First-principles data

With r2SCAN, we obtain for an O atom (bonded to 1 Ga and 2 Zn; 3.34 Å from the defect) at an O vacancy holding two H (charge 0; as two H on metals; the missing O was bonded to 1 Ga and 2 Zn; nearest metals Zn at 1.7 Å, Ga at 2.2 Å, Zn at 2.6 Å, Zn at 3.3 Å and Ga at 3.7 Å) in a-InGaZnO4 (low density, 5.53 g/cc) (remark: not checked against measurements; a learned potential made the glass; includes a lasting rearrangement of the glass; with the core hole its sign may differ) an initial-state O 1s binding-energy shift (relative to its element's mean in the defect-free film) of -0.38 eV and an initial-state O 1s binding-energy shift (relative to the same atom without the defect) of 0.08 eV.